non-crystalline SiO2 of normal mass density from a bond-switching simulation, one N2 molecule, at one cell's bottleneck, in a ring of 10 Si and 10 O atoms, centred 2.62 Å from the nearest atom of the undisturbed glass, closest contact N to O 2.61 Å
functional: r2SCAN on r2SCAN+rVV10 geometries
remark: the same calculation in r2SCAN+rVV10 missed its lab check on average over such films; the glass is a bond-switching model
permeation activation energy E_P (maximum along the most favorable pathway through the glass, measured from the free gas): 0.50 eV
bottleneck energy of the easiest diffusion path through the glass, relative to the most stable site: 0.58 eV